monoclinic Mg5P8 (C2/m), beryllium dopant on a magnesium site (site 3 of 3), 1/20 substitution
functional: MACE-MPA-0 (machine-learned potential)
substitution energy: 1.7 eV

monoclinic ordered Sr0.5Ca0.5UO4 (P2/m), neutral missing uranium atom (site 1 of 2), supercell of 24 atoms
functional: r²SCAN
net spin moment of the cell: 2 μB
largest spin moment on one atom: 0.872 μB

Rh8Pd (I4/mmm), (110) surface, 11.4 Å film
functional: HSE06
density of states within about 0.2 eV of the Fermi level: 1.003 states/eV per atom

rhombohedral In4Ga3N7 (R3m), neutral missing nitrogen atom (site 5 of 7), supercell of 42 atoms
functional: r²SCAN
remark: doubtful: the moment doesn't fit the electron count, so bands are partly filled on this k-mesh
calculated widest gap near the Fermi level: 0.685 eV
calculated gap between filled and empty levels: 0.000 eV